DFT results

| crystal | system | method | remark | relaxation energy in charge state -1, from the equilibrium geometry of charge state -2 [eV] | Huang-Rhys parameter for charge state -1, from the relaxed geometry of charge state -2 |
|---|---|---|---|---|---|
| zinc blende gallium(III) arsenide | complex formed by substitutional Zn on the Ga site and a Ga vacancy, spin state with total moment 1 μB for defect charge -1 and 0 μB for defect charge -2 | HSE06 hybrid DFT | the same atoms are lower as another defect; the spin is unsure; the pair isn't bound at some charges; from an extrapolated curve; such values missed their lab check | 0.16 | 14 |